Calculated properties

r²SCAN+U run on Mg9Fe3Al8Si12O48 (C2) finished: shear modulus = 95 GPa, Young's modulus = 242 GPa
PBEsol run on Mg₂InO₅B (P2/m) finished: shear modulus = 69 GPa, Young's modulus = 178 GPa
r²SCAN+rVV10 run on CdBeAs₄ (F222) finished: shear modulus = 32 GPa, Young's modulus = 81 GPa
r2SCAN run on Sc₃Tb₄Se₇ (R3̄m) finished: shear modulus = 39 GPa, Young's modulus = 101 GPa
r²SCAN+U run on α-VO(SO4) (P4/n) finished: shear modulus = 48 GPa, Young's modulus = 112 GPa
r2SCAN run on YBaKS₃ (C2/m) finished: shear modulus = 28 GPa, Young's modulus = 71 GPa
r2SCAN run on ordered Ba₀.₅Sr₀.₅LaO₂ (P4/mmm) finished: shear modulus = 55 GPa, Young's modulus = 142 GPa
r²SCAN+U run on Co₄Mg₆Cu₁₃Sb₃O₂₆ (R3) finished: shear modulus = 56 GPa, Young's modulus = 147 GPa
r²SCAN+rVV10 run on B₃N₃H₂ (P2₁/m) finished: shear modulus = 32 GPa, Young's modulus = 81 GPa
r2SCAN run on FeNi₂S₂ (C2) finished: shear modulus = 46 GPa, Young's modulus = 122 GPa
r²SCAN+U run on DyCuO3 (Pnma) finished: shear modulus = 86 GPa, Young's modulus = 225 GPa
r²SCAN+rVV10 run on SnPo (P63/mmc) finished: shear modulus = 19 GPa, Young's modulus = 50 GPa
r2SCAN run on In₃La₄ (R3̄) finished: shear modulus = 17 GPa, Young's modulus = 46 GPa
r2SCAN run on Be₂OsRuGe₂ (P4mm) finished: shear modulus = 162 GPa, Young's modulus = 388 GPa
PBEsol run on ZnLi₂GeO₄ (Pmn2₁) finished: shear modulus = 43 GPa, Young's modulus = 111 GPa
r2SCAN run on Hg₂Y (P6/mmm) finished: shear modulus = 35 GPa, Young's modulus = 91 GPa
r2SCAN run on Cs₂Ga₂O₉As₂ (P1̄) finished: shear modulus = 16 GPa, Young's modulus = 41 GPa
r2SCAN run on GeOS (I2₁2₁2₁) finished: shear modulus = 21 GPa, Young's modulus = 50 GPa
r2SCAN run on BeZr₄B₇ (P6/mmm) finished: shear modulus = 223 GPa, Young's modulus = 503 GPa
r2SCAN run on Au₃GdO₆ (P1̄) finished: shear modulus = 47 GPa, Young's modulus = 123 GPa
r²SCAN+rVV10 run on Cs₂Te₂S (Cc) finished: shear modulus = 8 GPa, Young's modulus = 20 GPa
r2SCAN run on Co₂CaO₄ (P2/m) finished: shear modulus = 96 GPa, Young's modulus = 242 GPa
r²SCAN+rVV10 run on GaLiSiAs₂Te (Cc) finished: shear modulus = 26 GPa, Young's modulus = 67 GPa
r2SCAN run on MgS (P6₃/mmc) finished: shear modulus = 24 GPa, Young's modulus = 63 GPa